clean ruthenium (0001) surface, reaction C8H20NSi* → CH2* + C7H18NSi* at a full inhibitor layer of butyl(dimethylamino)dimethylsilane (bound by SiMe2(nBu)(NMe2) → SiC8H20N* + ½ H2; 1.9 per nm²), 1.57 nm² cell; RPBE//r2SCAN+rVV10 (remark: r2SCAN+rVV10 missed its lab check on layers' densities and losses); activation energy barrier 0.55 eV
bare Mo(110), reaction MoF6 → MoF4* + F* + F* at a full inhibitor layer of acetic acid (bound by AcOH → C2H3O* + O* + ½ H2; 3.9 per nm²), less one molecule per cell,, 1.54 nm² cell, gas at 10 Pa; transition-state theory on r2SCAN+rVV10 (remark: not checked against measurements; from a constrained structure, not a true saddle; other bonds change too; with estimated vibrations); log k_b (base 10, backward reaction, s⁻¹) at 400 °C 11.6; log10 of the reaction probability at 400 °C 0.0